Calculated properties

gas-phase reaction AlH(N(CH3)2)2 → Al(N(CH3)2)2 + H / a collision-limit estimate on CCSD(T)//PBE0-D3(BJ) with Lindemann falloff (remark: not checked against measurements) / log10(k_max / s⁻¹) at 300 °C in 100 Pa N2, with k_max an upper bound on the rate constant -16.5
the reaction BCl3* → BCl2* + Cl* on Mo(321) precovered with 23.4 B per nm², 1.11 nm² cell / harmonic transition-state theory on r²SCAN+rVV10//rev-vdW-DF2 (remark: the same calculation in rev-vdW-DF2 missed its lab check on clean surfaces' barriers; the layer has a lower arrangement that the search missed; the saddle has no imaginary mode on a rigid slab; the surface itself rearranges; counts from the reactant's rearranged layer) / log10 of the reactive sticking coefficient at 300 °C 0.0
LaOs2 in P63/mmc, r2SCAN structure / r²SCAN + Boltzmann transport with a constant mean free path (remark: this method missed its lab check; the bands' parts of the mean Hall coefficient nearly cancel, so unequal scattering could change even its sign) / effective carrier density derived from the magnitude of the averaged Hall coefficient at 295 K 16.0 ×10²² cm⁻³ / μ_Hall/ℓ (T = 295 K, MFP ℓ in nm) 0.320 cm²/Vs
clean Si(001)-(2×1) with one subsurface Ge atom just below the reaction site, reaction BH3(g) → BH2* + H* (dissociative adsorption) at the two atoms of one dimer (bare Si and bare Si), 2.36 nm² surface cell / HSE06-D3(BJ)//r²SCAN+rVV10 (remark: not checked against measurements) / energy of adsorption before reaction, with negative values for bound states -2.14 eV / reaction energy from separated reactants to product -2.09 eV
near-interface N dangling bond with three Ga back bonds for SiO2 on polar-oriented GaN, 0.8 Å into the GaN from interface 2, the N face, (000-1), of GaN against SiO2, total charge +1, reaction: N-H + H on an anion → bare N + H2 / r2SCAN (remark: one path at one site in one model; a higher saddle may be missing; only H's modes are counted; not checked against measurements) / vibrational zero-point term in the forward activation barrier for ¹H -0.267 eV / ΔE_ZPE‡ (forward, D) -0.189 eV / zero-point contribution to the barrier of the back reaction with hydrogen 0.044 eV / change in reverse barrier height due to zero-point energy, D case 0.031 eV / ΔE_ZPE (reaction, H) -0.311 eV / reaction ZPE change, products minus reactants, with D -0.220 eV
gas-phase reaction Cu(dmp) → Cu + dmp, dmp: 3-dimethylaminopropyl / ωB97M-V//PBE0-D3(BJ) (remark: not checked against measurements) / BDE at 298 K 247.4 kJ mol⁻¹ / Δ_rG (298 K, 1 bar) 204 kJ mol⁻¹ / Δ_rG (500 K, 1 bar) 174 kJ mol⁻¹ / Δ_rG (700 K, 1 bar) 144 kJ mol⁻¹
Rh in Fm-3m, Cr on Rh's site at the coherent twin boundary on (111) / RPBE on r²SCAN geometries (remark: not checked against measurements) / E_seg at the site nearest the fault plane, negative for binding -0.022 eV / E_seg at the most stable site near the fault, negative for binding -0.058 eV
a-InGaZnO4 model prepared by cooling at 270 K/ps, Ga atom (bonded to 4 O; to 5 O without the defect; 2.39 Å from the defect) at an O vacancy holding two H (charge +2; as one H on metal and a hydroxyl; the missing O was bonded to 2 In and 2 Ga; nearest metals Ga at 1.8 Å, In at 2.0 Å, Ga at 2.4 Å, In at 2.6 Å and In at 3.7 Å) / r2SCAN (remark: such values missed their lab check; a learned potential made the glass) / nuclear quadrupole coupling constant C_Q of ⁷¹Ga -12.4 MHz / η (EFG) 0.78
ordered Hf0.5Zr0.5O2 in #7, N interstitial (N_i), polar orthorhombic phase, Hf and Zr in alternate (001) planes, charge +2, spin 1/2, about C1 symmetry, nucleus: O with 1 N at 1.31 Å, 2 Hf at 2.17 to 2.29 Å and 1 Zr at 2.74 Å, 1.31 Å from the atom with the most spin / r²SCAN on HSE06 geometries (remark: in a test radical the isotropic part was over 25% off the all-electron value) / isotropic hyperfine parameter a for ¹⁷O -26.9 MHz / ¹⁷O anisotropic HFCC A_aniso (A∥ = A_iso + 2A_aniso) -34.4 MHz
aqueous deprotonation reaction [Ru(C2O4)(H2O)4]⁺ → [Ru(C2O4)(OH)(H2O)3] + H⁺, ligand, in any protonation state: oxalate / ωB97M-V/C-PCM//B3LYP-D4 with no outer waters and a literature proton hydration energy (remark: the same calculation in ωB97M-V/SMD missed its lab check) / pK_a at 25 °C -5.5
Si–Fe pair (neutral atoms, isolated), most stable electronic state found within the spin-unrestricted approach / scalar-relativistic MP2 (remark: unlike r2SCAN's) / net number of unpaired electrons at 0.9 Å 0.00 / net number of unpaired electrons at 1.2 Å 0.00 / net number of unpaired electrons at 1.3 Å 0.00 / net number of unpaired electrons at 1.6 Å 0.00 / net number of unpaired electrons at 1.8 Å 0.00 / net number of unpaired electrons at 2 Å 6
hydroxyl-covered (0001) face of alpha-Al2O3 bearing 15.3 bridged OH groups per square nanometre, Cl atom (in Cl3Zr; bonded to Zr; accepting an H bond from O; Cl-Zr 2.42 Å; one of 2 alike) of the adsorbed product of the step O-H* + ZrCl4 → O-ZrCl3* + HCl, surface coverage 0.73 nm⁻² / r²SCAN on r²SCAN+rVV10 geometries (remark: the product may have lower forms) / Bader effective charge of chlorine in the ground state -0.67 e / Bader charge on core-ionised Cl, counting the hole's positive charge 0.06 e / increase in the adsorbate's Bader electron population with the core hole (an overestimate of the charge transfer) 0.19 / max–min spread in initial-state Cl 2p3/2 chemical shifts among like atoms 0.13 eV
PH3 adsorbed on fluorinated monoclinic HfO2(-111), with 18.3 F per nm², coverage 0.76 per nm², intact / r²SCAN+rVV10 (remark: the surface is metastable, as it has a lower form; a bond of the surface opens) / Q_Bader(adsorbate), net 0.16 e / ΔE_vac on adsorption -0.48 eV
gaseous IrF3Cl, name: chlorotrifluoroiridium / r²SCAN-D4//ωB97X-D3(BJ) (remark: not checked against measurements; a ground state's spin is unsure) / AIE 11.36 eV
ZrSi in #63, stoichiometric compound / r²SCAN + transition-state theory with r²SCAN vibrations (remark: this method missed its lab check on diffusion in compounds; a lower path may exist) / -d ln D/d(1/k_BT) at 300 °C, D being the net-transport (not tracer) diffusivity of Zr along a 5.62 eV / log10 of the mass-transport (non-tracer) diffusion coefficient of Zr along the a axis in cm²/s at 100 °C -76.0 / log10 of the mass-transport (non-tracer) diffusion coefficient of Zr along the a axis in cm²/s at 300 °C -49.6 / log10 of the mass-transport (non-tracer) diffusion coefficient of Zr along the a axis in cm²/s at 400 °C -42.2 / Arrhenius prefactor of the a-axis net-transport (non-tracer) diffusivity of Zr 0.7 cm²/s / activation volume of the non-tracer, net-transport diffusivity of Zr in the [100] direction 1.22 atomic volumes
hydrogen-terminated germanium (111) with one Ge-H bond per top-layer atom, etch step (*Ge)SiH2F + H(g) → *Ge• + SiH3F(g) (H• breaking the last Si-Ge back bond, from the Si side), 1.25 nm² surface cell / HSE06-D3(BJ)//r²SCAN+rVV10 (remark: its k-points omit Γ, so the gap may be too wide) / calculated thin-slab energy gap before the reaction step, taking surface states into account 1.82 eV / highest occupied level of the slab relative to the vacuum level before reaction -4.96 eV / lowest unoccupied level of the slab relative to the vacuum level before reaction -3.14 eV / calculated band gap E_g of the thin slab after reaction (surface states included, any gas-phase product removed) 0.93 eV / slab HOMO energy vs. vacuum after reaction, with any gas-phase product removed -4.88 eV / bottom of the slab's unoccupied states relative to vacuum at the end of the step, with any evolved gas removed -3.94 eV